Ni2MnTe3 (space group P21/m)
functional: r2SCAN+rVV10
ΔE_f: -0.27 eV per atom

GeBrF (space group Pnma)
functional: r2SCAN+rVV10
volumetric mass density: 4.22 g/cm^3
signed distance to the hull of all other phases (positive above): 36 meV atom⁻¹
cohesive energy: 3.50 eV per atom

kieserite-type CoSO₄·H₂O
functional: r2SCAN+U
magnetic moment per atom: 0.00 Bohr magnetons per atom

Cu₅Au₄Al intermetallic (space group P1̄), (011̄) facet
functional: r²SCAN
work function Φ: 4.67 eV